Simulation summary

Within r2SCAN+D3(BJ), monoclinic C8H4I2O2 [C2/c] is found to have an average distance from the I site to its first coordination shell of 2.071 Å.
Within rev-vdW-DF2, monoclinic CuIrI6 [C2/m] is found to have an average distance from the I site to its first coordination shell of 2.655 Å.
monoclinic C9H4IN3S2 [P2_1/c] was studied in HSE06+D3, where its average distance from the I site to its first coordination shell equals 2.065 Å.